Simulation summary

HSE06+D3(BJ) gives C7H6N4S (space group P-1) (at 1.5 GPa) a calculated Eg^dir of 2.808 eV. r2SCAN+rVV10 gives NbSeBr2 (space group C2) a calculated Eg^dir of 1.206 eV.